Computed values

compound  symmetry  case  method  real part of the complex refractive index at 589 nm with excitonic effects  experiment
orthorhombic yttrium orthoscandate  Imma, no. 74  pressurized to 15 GPa  HSE06+BSE  2.163  -
4H-carborundum  P6$_{3}$mc, no. 186  pressurized to 10 GPa  G0W0+BSE  2.579  SiC (4H, P63mc) at ambient pressure: refractive index 2.7 (298 K)
tetragonal Na$_{2}$BrCl  P4/mmm, no. 123  -  HSE06+BSE  1.833  -
ZnGa2GeN4  I-42m  -  HSE06+BSE  2.430  -
hexagonal triberyllium dinitride  -  -  HSE06+BSE  2.215  -
BaMgSe2  R3m  -  HSE06+BSE  2.770  -
GaAl3N4  P-43m  -  HSE06+BSE  2.255  -
tetragonal lithium metathioborate  I$\bar{4}$2d, no. 122  -  HSE06+BSE  2.477  -